Computed values

[DFT-LDA] Ir-V compound IrV, (110) slab, around 8 Å in thickness: work function φ = 5.10 eV
[GGA-PBE] FeSi-type manganese monosilicide (001) surface, 6.8 Å thick: work function φ = 4.29 eV